H2S adsorbed on Pt(111), with a quarter layer of O in fcc hollows (2×2), coverage 0.94 per nm², intact | vdW-DF2 | shortest adsorbate–surface S–Pt distance: 2.48 angstrom